Calculated properties

SiH<sub>3</sub>-SiH<sub>3</sub> silicon cluster model with its Si-Si bond oxidized by H<sub>2</sub>O<sub>2</sub> in aqueous solution, 4 more waters included explicitly, 1 mol dm⁻³ etchant, oxidation proceeds stepwise
functional: PBE0-D3(BJ)/SMD//B3LYP-D4
remark: this method missed its lab check
G<sub>rel</sub> of the reactant complex (RC) at 25 °C, with the infinitely separated reactants set to zero: 28.7 kJ mol⁻¹
relative Gibbs energy of the intermediate (bond unbroken, 25 °C, separated reactants = 0): 90.8 kJ mol⁻¹
Gibbs free energy change from the separate reactants to transition state 2 (Si–O bond formation, Si–Si and O–O bond rupture, H transfer) at 25 °C: 111.0 kJ mol⁻¹
relative free energy of the product complex (PC) at 25 °C, with the sum of the isolated reactants set to zero: -455.4 kJ mol⁻¹

SiH<sub>3</sub>CH<sub>3</sub>(ads) → SiH<sub>2</sub>CH<sub>3</sub>(ads) + H(ads) on Si-terminated PtSi(011), axes b < a < c, at an F precoverage of 7.6 nm⁻², slab cell with a surface area of 1.58 nm²
functional: r2SCAN+rVV10//rev-vdW-DF2
remark: the same calculation in rev-vdW-DF2 missed its lab check on clean surfaces' barriers; the surface itself rearranges; the layer rearranges into a lower form than its reference; it may split as it lands; the layer has a lower arrangement that the search missed; the saddle has no imaginary mode on a rigid slab; counts from the reactant's rearranged layer; the top may be too high, as its layer is in a higher form than the reactant's; may include a further rebuilding of the surface
forward barrier E<sub>a</sub>,fwd, referenced to the adsorbed reactant: 0.69 eV

tantalum monocarbide (TaC) (Fm-3m), one Br atom captured by the C monovacancy, Br coordination: 6 Ta + 12 C, vacancy E<sub>f</sub> included, Br ref.: HBr with H<sub>2</sub> evolved, C ref.: pure element
functional: r2SCAN+rVV10 on rescaled r2SCAN geometries
remark: not checked against measurements
energy of solution ΔE<sub>sol</sub> (ZPE not included): 5.78 eV
E<sub>sol</sub> incl. r2SCAN ZPE: 5.80 eV

amorphous In-Ga-Zn-O (In:Ga:Zn = 2:3:1), O atom (bonded to 3 Ga; to 1 In and 2 Ga without the defect; 2.64 Å from the defect) at an O vacancy holding two H (charge 0; as two H on metals; the missing O was bonded to 2 In and 1 Ga; nearest metals Ga at 1.8 Å, In at 2.1 Å, In at 2.5 Å, Ga at 3.0 Å and Zn at 3.0 Å)
functional: LAK on r2SCAN geometries
remark: such values missed their lab check; a learned potential made the glass; the sign means little, as η is near 1
¹⁷O quadrupolar coupling constant C_Q: 4.12 MHz

amorphous Si3N4 with 4.3 NH2 and 4.3 NH per nm², band of the antisymmetric Hf-Cl stretch of Cl bonded to Hf (mixed with the Hf-N stretch of NH2 bonded to Hf and Si; one mode per cell) at the reacting site after the step N-H* + HfCl4 → N-HfCl3* + HCl, 1.2 nm² cell
functional: DFT (PBEsol)
remark: such values missed their lab check in r2SCAN+rVV10; one small patch, and a learned potential made the glass; the product may have lower forms; less sure, as it couples to atoms that were held
wave number (harmonic): 353 1/cm

restructured form of adsorbate-free C54-TiSi<sub>2</sub>(001) after adsorbing 15.3 F per nm², reaction HF(g) → F(surface) + 1/2 H2(g), 1.57 nm² slab cell
functional: rev-vdW-DF2//r2SCAN+rVV10
remark: not checked against measurements; a rebuilt layer, which a real surface needn't reach
mean reaction energy between zero coverage and this coverage: -1.43 eV

amorphous Ga-Zn mixed oxide with a molar Ga-to-Zn ratio of 5:1, O atom (bonded to 3 Ga; 3.26 Å from the defect) at an O vacancy (charge 0; the missing O was bonded to 2 Ga and 1 Zn; nearest metals Ga at 1.2 Å, Ga at 1.6 Å, Zn at 2.5 Å, Ga at 3.1 Å and Ga at 3.3 Å)
functional: LAK on r2SCAN geometries
remark: such values missed their lab check; a learned potential made the glass
¹⁷O quadrupolar coupling constant C_Q: 5.31 MHz

adsorbed CF<sub>2</sub>C(O)CC(CF)O → adsorbed CC(O)CC(CF<sub>2</sub>)O + adsorbed F on η2-CuAl(001) with Al/Cu termination, lattice axes labelled so that b < c < a
functional: r2SCAN+rVV10//rev-vdW-DF2
remark: not checked against measurements
ΔE<sub>rxn</sub> (species adsorbed separately): -2.47 eV

HZO (HfZrO<sub>4</sub>) (Pc), Ag dopant on a Hf site (Ag<sub>Hf</sub>), polar orthorhombic phase, Hf and Zr in alternate (001) planes, charge 0, spin 1/2, about C1 symmetry, nucleus: Zr with 7 O at 2.09 to 2.26 Å, 2.09 Å from the atom with the most spin
functional: PBEsol on HSE06 geometries
remark: hardly checked against measurements for such a metal; the isotropic part is numerically unsure by about 3 MHz; the isotropic part lacks core polarization
⁹¹Zr Fermi contact term A<sub>iso</sub>: 7.29 MHz

amorphous In-Zn oxide (In:Zn = 1:2), O atom (of a hydroxyl; neighbours Zn at 2.02 Å (which has 4 O), In at 2.15 Å (6 O), In at 2.26 Å (6 O); H at 1.003 Å; 1.0 Å from the defect) at interstitial H (charge +1; as a hydroxyl; nearest metals Zn at 2.2 Å, Zn at 2.5 Å, In at 2.6 Å, In at 2.6 Å and In at 2.8 Å), 1 eV broadening, energy scale calibrated to ZnO's measured peak
functional: r2SCAN with a full core hole
remark: such values missed their lab check; a learned potential made the glass
rising-edge energy at 0.25 Mb in the O K-edge absorption spectrum: 533.49 eV
O K-edge XAS centroid (528–548 eV): 539.68 eV
photon energy of the 1st of 2 absorption maxima at the oxygen K edge: 534.8 eV
O K-edge absorption peak energy (2nd of 2 peaks): 539.1 eV

initially clean TiO<sub>2</sub>-terminated tetragonal SrTiO<sub>3</sub>(001) slab with 14.9 HF per square nanometre adsorbed, reaction HF(g) → HF(surface, split or whole), 1.21 nm² slab cell
functional: HSE06//r2SCAN+rVV10
remark: not checked against measurements; a rebuilt layer, which a real surface needn't reach
mean reaction energy between zero coverage and this coverage: -1.28 eV
mean ΔE<sub>rxn</sub> from 9.9 nm⁻² up to this coverage: -0.85 eV

c-silicon, F-Se pair (F<sub>i</sub>–Se<sub>Si</sub>), charge 0, spin 1/2, about Cs symmetry, nucleus: Si with 4 Si at 2.36 to 2.37 Å, 5.83 Å from the atom with the most spin, mean of 6 alike
functional: hybrid DFT (HSE06)
remark: probably depends on the cell's size; sensitive to the k-mesh; the isotropic part lacks core polarization
²⁹Si isotropic hf coupling (A<sub>xx</sub> + A<sub>yy</sub> + A<sub>zz</sub>)/3: -20.3 MHz
²⁹Si anisotropic hyperfine parameter b (with A∥ = a + 2b): -0.26 MHz

wurtzite GaN (P63mc), P on N's site next to interstitial F, charge -1, Cs symmetry
functional: HSE06 at r2SCAN's lattice
remark: the structure may be metastable in r2SCAN
mean separation of the defect's fluorine atom from 2 neighbouring gallium atoms: 1.950 Å

O migration (inward) at ScSi(010) (Sc termination), unit-cell axes c < a < b, O (1.7 nm⁻²), minimum-energy surface site to minimum-energy site at most 2.15 Å deep
functional: r2SCAN+rVV10 + harmonic transition-state theory on rescaled rev-vdW-DF2 geometries and vibrations
remark: not checked against measurements; run without spin, though it may be magnetic
log10 of the rate coefficient in 1/s at 200 °C: -11.8
log10 of the rate coefficient in 1/s at 300 °C: -7.5
log10 of the rate coefficient in 1/s at 400 °C: -4.5

Cd-Te bond-breaking step in wet etching of CdTe (modeled by the Cd(OH)(H<sub>2</sub>O)<sub>2</sub>-TeH cluster) by liquid water, hydrolysis in pure water, 3 additional explicit water molecules
functional: ωB97M-V/SMD//B3LYP-D4
remark: this method missed its lab check; the metal has fewer neighbors than in many solids, so may react far more easily than its film; the metal may hold too few waters; ωB97M-V's barriers on metals are below measured ones
ΔG‡(25 °C, largest rise from reactants or any earlier minimum): 58.3 kJ mol⁻¹
common logarithm of the transition-state theory (TST) rate per bond per second in pure water at 25 °C: 2.6

monoclinic HfO2 (P21/c), interstitial Ag, charge +2, spin 1/2, about Ci symmetry, nucleus: Hf with 7 O at 2.02 to 2.31 Å, 3.31 Å from the atom with the most spin, mean of 2 alike
functional: PBEsol on HSE06 geometries
remark: hardly checked against measurements for such a metal; the isotropic part lacks core polarization
¹⁷⁷Hf isotropic hyperfine parameter a<sub>iso</sub>: -3.63 MHz
axial part (A∥ − A<sub>iso</sub>)/2 of the ¹⁷⁷Hf hyperfine tensor: -0.12 MHz

gaseous ZrCp(NH2)2, name: diamido(cyclopentadienyl)zirconium
functional: binary-encounter-Bethe (BEB) theory on G0W0 levels//ωB97X-D3(BJ)
remark: not checked against measurements
total ionisation cross section σ<sub>ion</sub> for 8 eV electrons: 0.658 Å²
total ionisation cross section σ<sub>ion</sub> for 10 eV electrons: 1.68 Å²
total ionisation cross section σ<sub>ion</sub> for 12 eV electrons: 3.32 Å²
total ionisation cross section σ<sub>ion</sub> for 15 eV electrons: 6.24 Å²
total ionisation cross section σ<sub>ion</sub> for 20 eV electrons: 11.3 Å²
total ionisation cross section σ<sub>ion</sub> for 30 eV electrons: 18.0 Å²

c-C(CH<sub>2</sub>)CHCHCHCH/Ir(100)
functional: detailed balance with unit sticking on RPBE//rev-vdW-DF2
remark: the same calculation in rev-vdW-DF2 missed its lab check on binding energies
desorption rate constant at 200 °C, log10(k/s⁻¹): -8.7
desorption rate constant at 300 °C, log10(k/s⁻¹): -3.9
desorption rate constant at 400 °C, log10(k/s⁻¹): -0.6

Ni_1 on clean InP(110)
functional: transition-state theory on r2SCAN+rVV10
remark: this method missed its lab check on barriers; the adatom is metastable, as it's lower once it enters or rearranges the surface; it lies within the top layers, so is no ordinary adatom
adatom hop rate per path along the second-easiest diffusion direction at 25 °C: 1.7e-13 s⁻¹
adatom hop rate per path along the second-easiest diffusion direction at 100 °C: 1.9e-08 s⁻¹
adatom hop rate per path along the second-easiest diffusion direction at 250 °C: 0.011 s⁻¹
adatom hop rate per path along the second-easiest diffusion direction at 400 °C: 17 s⁻¹

hydrogen-terminated Si(111) surface, neutral S atom on Si's site, in-plane supercell area 1.15 nm²
functional: rev-vdW-DF2//r2SCAN+rVV10
remark: r2SCAN+rVV10 missed its lab check; the dopant has lost some of that site's bonds
surface segregation energy relative to the eighth atomic layer (negative when favoured): -0.20 eV
segregation energy E(L4) − E(L8): 0.02 eV

free-standing ZrO<sub>2</sub> slab (parent phase: polar orthorhombic Pca21, orientation: (111), cation layers: 5), polar axis along c, 4 O per surface replaced by 2 F each, per 46 Å² cell
functional: LDA on r2SCAN+rVV10 geometries
remark: not checked against measurements; includes the effect of the field from its faces' net charge
total energy referenced to the monoclinic (P21/c) bulk crystal and isolated HF and H<sub>2</sub>O at T = 0 K: -268.9 meV per cation

am-Al<sub>2</sub>O<sub>3</sub> with a surface OH concentration of 7.2 per nm², surface Al atom (bonded to 4 O; 3.0 Å below the adsorbate-free surface's top heavy atom) beside reacted ZrCp(NMe2)3 (turned into C11H24N3Zr (with H from the slab, on O)), surface coverage 0.45 nm⁻²
functional: r2SCAN on r2SCAN+rVV10 geometries
remark: one small patch, and a learned potential made the glass; the surface is metastable, as it has a lower form; other products may be lower
ground-state Bader charge of Al: 2.48 e
net Bader charge of the core-ionized aluminum atom, core-hole charge included: 2.94 e

amorphous In-Zn mixed oxide with a molar In-to-Zn ratio of 1:3, Zn atom (bonded to 4 O; 2.48 Å from the defect) at interstitial H (charge +1; as a hydroxyl; nearest metals Zn at 2.3 Å, Zn at 2.5 Å, In at 2.8 Å, In at 2.8 Å and In at 3.0 Å)
functional: LAK on r2SCAN geometries
remark: such values missed their lab check; a learned potential made the glass; includes a lasting rearrangement of the glass
⁶⁷Zn NQCC (C_Q): -20.4 MHz

clausthalite (lead(II) selenide), Hf dopant on a Pb site (Hf<sub>Pb</sub>)
functional: r2SCAN+rVV10 with HSE06 band edges
remark: a further charge may be stable; this method missed its lab check
highest stable defect charge state: 2 e
lower end of the stable charge-state range: 0.00 e